amorphous Al2O3 with 7.2 OH per nm², butylphosphonic acid adsorbed, 1.11 nm² cell by transition-state theory on r2SCAN+rVV10 (remark: not checked against measurements; one patch of a glass that a learned potential made; the slab has a lower form) → Arrhenius activation energy of molecular desorption (250 °C) 2.59 eV, log10 of the prefactor of molecular desorption in s⁻¹ (250 °C) 22.2, log10 of the rate constant of molecular desorption in s⁻¹ (150 °C) -8.7, log10 of the rate constant of molecular desorption in s⁻¹ (250 °C) -2.8, log10 of the rate constant of molecular desorption in s⁻¹ (350 °C) 1.2, log10 of the rate constant of molecular desorption in s⁻¹ (450 °C) 4.1
zinc-blende GeSi [F-43m], interstitial B by r²SCAN (remark: the guest may have taken a host atom's site; this charge state isn't settled) → distance from the B atom to its nearest neighbour, Si (charge +1) 2.06 Å
tetragonal BaTiO₃(001) thin film (space group P4mm) with aluminum (001) top and bottom electrodes shorted together, 17 cation planes thick, ending in BaO, fcc Al strained to fit the film, abrupt single-domain model by RPBE on r2SCAN+rVV10 geometries (remark: the same calculation in HSE06 missed its lab check; an electrode reconstructed; sensitive to spin; carriers spilled into the film in r2SCAN+rVV10, so barriers and fields reflect a pinned band edge, not the interface; rough, as the potential in the film isn't linear) → electron barrier (interface that the polarization points away from) -0.39 eV, electron barrier (interface that the polarization points toward) -0.41 eV, hole barrier (interface that the polarization points away from) 2.25 eV, hole barrier (interface that the polarization points toward) 2.27 eV
monoclinic ordered In₀.₁₂₅Al₀.₈₇₅N [No. 8], Cr-on-In substitution, ordered alloy by r²SCAN → Bader charge of the Cr atom (defect charge +3) 1.90 e, Bader charge of the Cr atom (defect charge +2) 1.83 e, Bader charge of the Cr atom (defect charge +1) 1.74 e, Bader charge of the Cr atom (defect charge 0) 1.58 e, Bader charge of the Cr atom (defect charge -1) 1.27 e
O-deficient, Zn-doped monoclinic ZrO₂ (P21/c), 3.12% of cation sites holding Zn and 1.56% of O sites empty for charge neutrality, zero stress, one Zr₃₁ZnO₆₃ special quasirandom structure (SQS) by HSE06 on r2SCAN+rVV10 geometries (remark: not checked against measurements) → energy relative to the polar Pca21 phase -62.8 meV per formula unit
SiMe3(NMe2) adsorbed on bare rutile TiO2(110), undissociated, 0.87 molecules/nm² by r2SCAN+rVV10 → shortest bond from adsorbate N to surface Ti 2.62 Å, largest change in Si-N bond length on adsorption 0.090 Å, largest change in C-N bond length on adsorption 0.036 Å, largest change in Si-C bond length on adsorption -0.013 Å
YCl₃⁺ + PH₃ + 2e⁻ channel in electron ionization of gas-phase YCl₃(PH₃) by r2SCAN-D4//ωB97X-D3(BJ) (remark: not checked against measurements) → thermochemical threshold energy at 0 K 11.16 eV
In-Ga-Zn oxide (amorphous, 1:2:1 metal atomic ratio), O atom (bonded to 2 Ga and 1 Zn; 3.35 Å from the defect) at interstitial H (charge -1; as a hydroxyl; nearest metals Ga at 2.3 Å, Zn at 2.3 Å, In at 2.6 Å, Ga at 2.8 Å and Ga at 3.0 Å) by r²SCAN (remark: not checked against measurements; a learned potential made the glass; it may ionize in a larger cell; metals trap two of the electrons, and in HSE06 such forms are almost never as stable as charge +1; without the cell's charged background, about 0.2 eV higher per unit of positive charge; with the core hole its sign may differ) → initial-state O 1s binding-energy shift (relative to its element's mean in the defect-free film) 0.10 eV, initial-state O 1s binding-energy shift (relative to the same atom without the defect) -0.03 eV
4H-SiC, complex formed by interstitial C and a P-on-Si substitution, 4H polytype, charge 0, spin 1/2, on the hexagonal site of Si, about Cs symmetry, nucleus: P with 4 C at 1.67 to 1.82 Å, part of the defect, 1.67 Å from the atom with the most spin by PBEsol on HSE06 geometries (remark: the isotropic part lacks core polarization; in a test radical the isotropic part was over 25% off the all-electron value) → isotropic ³¹P hyperfine coupling a -38.4 MHz, axial ³¹P hyperfine coupling b (A∥ = a + 2b) -3.55 MHz
an isolated pair of neutral Br and Kr atoms, lowest electronic state found, the interaction energy over the bare nuclei's repulsion by scalar-relativistic r2SCAN (remark: not checked against measurements) → screening function (2.2 Å apart) 0.000254, screening function (2.4 Å apart) 0.000117, screening function (2.6 Å apart) 4.55e-05, screening function (2.8 Å apart) 1.12e-05, screening function (3 Å apart) -3.66e-06
otherwise H-covered Si(110), band of the bend of SiH bonded to two Cl and Si (the lower in wavenumber of 2 such; one mode per cell) at the reacting site after the step SiHCl3(g) → SiHCl2* + Cl* (at two bonded surface atoms (bare Si and bare Si)), 1.3 nm² cell by rev-vdW-DF2 (remark: not checked against measurements; the product may have lower forms) → infrared intensity (per cell, field normal to the surface) 52 km/mol
inward H diffusion at Pt(111), the most weakly bound atom of an adsorbed layer of 14.8 H atoms/nm² (7 per cell), with the others left on the surface, from its most stable site up to 2.15 Å deep to that 2.15 to 4.3 Å deep, no tunneling by BEEF-vdW + harmonic transition-state theory on rescaled rev-vdW-DF2 geometries and vibrations (remark: not checked against measurements) → log10 of the rate constant in s⁻¹ (200 °C) 10.7, log10 of the rate constant in s⁻¹ (300 °C) 11.1, log10 of the rate constant in s⁻¹ (400 °C) 11.4